Calculated properties

Within r2SCAN+rVV10 shifted to the HSE06 gap, C<sub>4</sub>H<sub>6</sub>CuN<sub>8</sub> in P2<sub>1</sub>/c, No. 14 is found to have a photon energy hν at the 1 per micron onset of direct absorption of 4.10 eV, a theoretical onset energy in excess of the band gap E<sub>g</sub> of 0.24 eV, a photon energy hν at the 10 per micron onset of direct absorption of 4.51 eV, an optical absorption coefficient for vertical transitions at a wavelength of 589 nm of 0.00 per μm and an ideal PCE at 0.5 μm absorber thickness (direct transitions only) of 0.0 %. C14H21BrO3 in P21 was studied in r2SCAN+rVV10 shifted to the HSE06 gap, where its photon energy hν at the 1 per micron onset of direct absorption equals 6.02 eV, its theoretical onset energy in excess of the band gap E<sub>g</sub> equals 0.28 eV, its photon energy hν at the 10 per micron onset of direct absorption equals 7.18 eV, its optical absorption coefficient for vertical transitions at a wavelength of 589 nm equals 0.00 per μm and its ideal PCE at 0.5 μm absorber thickness (direct transitions only) equals 0.0 %. Within r2SCAN+U shifted to the HSE06 gap, Rb<sub>2</sub>Fe(SO<sub>4</sub>)<sub>2</sub>·6H<sub>2</sub>O in P2<sub>1</sub>/c, No. 14 is found to have a photon energy hν at the 1 per micron onset of direct absorption of 6.47 eV, a theoretical onset energy in excess of the band gap E<sub>g</sub> of 2.18 eV, a photon energy hν at the 10 per micron onset of direct absorption of 8.16 eV, an optical absorption coefficient for vertical transitions at a wavelength of 589 nm of 0.00 per μm and an ideal PCE at 0.5 μm absorber thickness (direct transitions only) of 0.0 %. Rb2ZrW3O12 in R-3m was studied in r2SCAN shifted to the HSE06 gap, where its photon energy hν at the 1 per micron onset of direct absorption equals 4.14 eV, its theoretical onset energy in excess of the band gap E<sub>g</sub> equals 0.17 eV, its photon energy hν at the 10 per micron onset of direct absorption equals 4.66 eV, its optical absorption coefficient for vertical transitions at a wavelength of 589 nm equals 0.00 per μm and its ideal PCE at 0.5 μm absorber thickness (direct transitions only) equals 0.0 %. UTl2RbI6 in R3 was studied in r2SCAN+U shifted to the HSE06 gap, where its photon energy hν at the 1 per micron onset of direct absorption equals 3.05 eV, its theoretical onset energy in excess of the band gap E<sub>g</sub> equals 0.06 eV, its photon energy hν at the 10 per micron onset of direct absorption equals 3.30 eV, its optical absorption coefficient for vertical transitions at a wavelength of 589 nm equals 0.00 per μm and its ideal PCE at 0.5 μm absorber thickness (direct transitions only) equals 3.5 %. Within r2SCAN shifted to the HSE06 gap, K<sub>2</sub>CuHgF<sub>6</sub> in I4/m, No. 87 is found to have a photon energy hν at the 1 per micron onset of direct absorption of 3.70 eV, a theoretical onset energy in excess of the band gap E<sub>g</sub> of 0.04 eV, a photon energy hν at the 10 per micron onset of direct absorption of 3.77 eV, an optical absorption coefficient for vertical transitions at a wavelength of 589 nm of 0.00 per μm and an ideal PCE at 0.5 μm absorber thickness (direct transitions only) of 0.6 %. Eu<sub>5</sub>SiO<sub>4</sub>Cl<sub>6</sub> in C2/c, No. 15 was studied in r2SCAN shifted to the HSE06 gap, where its photon energy hν at the 1 per micron onset of direct absorption equals 3.48 eV, its theoretical onset energy in excess of the band gap E<sub>g</sub> equals 0.36 eV, its photon energy hν at the 10 per micron onset of direct absorption equals 3.68 eV, its optical absorption coefficient for vertical transitions at a wavelength of 589 nm equals 0.00 per μm and its ideal PCE at 0.5 μm absorber thickness (direct transitions only) equals 1.4 %. Sc2H2Br3Cl in P3m1 was studied in r2SCAN+rVV10 shifted to the HSE06 gap, where its photon energy hν at the 1 per micron onset of direct absorption equals 3.73 eV, its theoretical onset energy in excess of the band gap E<sub>g</sub> equals 0.06 eV, its photon energy hν at the 10 per micron onset of direct absorption equals 3.97 eV, its optical absorption coefficient for vertical transitions at a wavelength of 589 nm equals 0.00 per μm and its ideal PCE at 0.5 μm absorber thickness (direct transitions only) equals 0.5 %. Within r2SCAN+rVV10 shifted to the HSE06 gap, C<sub>8</sub>H<sub>11</sub>NO<sub>2</sub>S in P-1, No. 2 is found to have a photon energy hν at the 1 per micron onset of direct absorption of 5.16 eV, a theoretical onset energy in excess of the band gap E<sub>g</sub> of 0.12 eV, a photon energy hν at the 10 per micron onset of direct absorption of 5.28 eV, an optical absorption coefficient for vertical transitions at a wavelength of 589 nm of 0.00 per μm and an ideal PCE at 0.5 μm absorber thickness (direct transitions only) of 0.0 %. Rb<sub>3</sub>Tl<sub>3</sub>CrBr<sub>8</sub> in C2/m, No. 12 was studied in r2SCAN+U+rVV10 shifted to the HSE06 gap, where its photon energy hν at the 1 per micron onset of direct absorption equals 2.99 eV, its theoretical onset energy in excess of the band gap E<sub>g</sub> equals 0.10 eV, its photon energy hν at the 10 per micron onset of direct absorption equals 5.93 eV, its optical absorption coefficient for vertical transitions at a wavelength of 589 nm equals 0.00 per μm and its ideal PCE at 0.5 μm absorber thickness (direct transitions only) equals 1.1 %. BiSF in Pnma, No. 62 was studied in r2SCAN+rVV10 shifted to the HSE06 gap, where its photon energy hν at the 1 per micron onset of direct absorption equals 2.87 eV, its theoretical onset energy in excess of the band gap E<sub>g</sub> equals 0.19 eV, its photon energy hν at the 10 per micron onset of direct absorption equals 3.35 eV, its optical absorption coefficient for vertical transitions at a wavelength of 589 nm equals 0.00 per μm and its ideal PCE at 0.5 μm absorber thickness (direct transitions only) equals 5.7 %. Within r2SCAN shifted to the HSE06 gap, Sr2YBiO6 in P21/c is found to have a photon energy hν at the 1 per micron onset of direct absorption of 4.19 eV, a theoretical onset energy in excess of the band gap E<sub>g</sub> of 0.37 eV, a photon energy hν at the 10 per micron onset of direct absorption of 4.44 eV, an optical absorption coefficient for vertical transitions at a wavelength of 589 nm of 0.00 per μm and an ideal PCE at 0.5 μm absorber thickness (direct transitions only) of 0.0 %. TlBiBr<sub>4</sub> in C2/c, No. 15 was studied in r2SCAN+rVV10 shifted to the HSE06 gap, where its photon energy hν at the 1 per micron onset of direct absorption equals 3.74 eV, its theoretical onset energy in excess of the band gap E<sub>g</sub> equals 0.33 eV, its photon energy hν at the 10 per micron onset of direct absorption equals 3.94 eV, its optical absorption coefficient for vertical transitions at a wavelength of 589 nm equals 0.00 per μm and its ideal PCE at 0.5 μm absorber thickness (direct transitions only) equals 0.5 %. BaTc<sub>2</sub>O<sub>8</sub> in C2/m, No. 12 was studied in r2SCAN shifted to the HSE06 gap, where its photon energy hν at the 1 per micron onset of direct absorption equals 4.72 eV, its theoretical onset energy in excess of the band gap E<sub>g</sub> equals 0.14 eV, its photon energy hν at the 10 per micron onset of direct absorption equals 4.78 eV, its optical absorption coefficient for vertical transitions at a wavelength of 589 nm equals 0.00 per μm and its ideal PCE at 0.5 μm absorber thickness (direct transitions only) equals 0.0 %. Within r2SCAN shifted to the HSE06 gap, 9R-barium metasilicate is found to have a photon energy hν at the 1 per micron onset of direct absorption of 6.28 eV, a theoretical onset energy in excess of the band gap E<sub>g</sub> of 0.95 eV, a photon energy hν at the 10 per micron onset of direct absorption of 7.69 eV, an optical absorption coefficient for vertical transitions at a wavelength of 589 nm of 0.00 per μm and an ideal PCE at 0.5 μm absorber thickness (direct transitions only) of 0.0 %. Within r2SCAN shifted to the HSE06 gap, Tl3Cd2SnF9 in P-3m1 is found to have a photon energy hν at the 1 per micron onset of direct absorption of 3.19 eV, a theoretical onset energy in excess of the band gap E<sub>g</sub> of 0.01 eV, a photon energy hν at the 10 per micron onset of direct absorption of 3.52 eV, an optical absorption coefficient for vertical transitions at a wavelength of 589 nm of 0.00 per μm and an ideal PCE at 0.5 μm absorber thickness (direct transitions only) of 2.8 %.